First-principles data

| Compound | Symmetry | Case | Method | Remark | Result |
|---|---|---|---|---|---|
| hexagonal Cd2Th | #191 | (11-20) face, 10.0 Å film | BEEF-vdW | doubtful | density of states within about 0.2 eV of the Fermi level 0.978 states/eV per atom |
| tetragonal AlBa2 | #139 | Pb_Al, 1 in 9 | HSE06 | - | density of states within about 0.4 eV of the Fermi level 0.715 states/eV per atom |
| monoclinic LaNi8P2 | #12 | neutral v_Ni (next to 9 Ni and 2 P), 33-atom cell, from the pure elements | optB88-vdW | doubtful: it includes the strain energy of another functional's geometry | defect formation energy 1.08 eV |
| tetragonal W2B (ditungsten boride) | #140 | neutral v_W, 24-atom cell | optB88-vdW | - | density of states within about 0.4 eV of the Fermi level 0.503 states/eV per atom |
| A15 Mo3Sn | - | Ta_Sn, 1 in 8 | PBEsol | - | density of states within about 0.4 eV of the Fermi level 0.613 states/eV per atom |
| triclinic ordered Hf4Al0.5Ga1.5S | #1 | - | r²SCAN | - | volume 18.7 Å³/atom |
| tetragonal HfN5Ti2V2 | #139 | (1 1 0) face, 4.2 Å film | r²SCAN+SOC | - | work function 2.57 eV |
| monoclinic ordered Ga2Se1.5S0.5Te | #8 | - | PBEsol | - | transverse speed of sound in a polycrystal 1.874 km/s; elastic Debye temperature 204.8 K |
| monoclinic Al5As4N | #8 | (0 1 0) face, 7.7 Å film | r²SCAN+D4 | - | ionization energy 5.56 eV |
| tetragonal AgAl6Sr | #123 | neutral v_Ag, 32-atom cell, from the pure elements | vdW-DF2 | doubtful: it includes the strain energy of another functional's geometry | defect formation energy 0.32 eV |
| trigonal Al6CuNiTi4 | #164 | - | HSE06 | - | computed band gap 0.00 eV |
| VNbO4 | I41/a | (001) surface, 5.1 Å film | BEEF-vdW | - | largest spin moment on one atom 1.717 μB |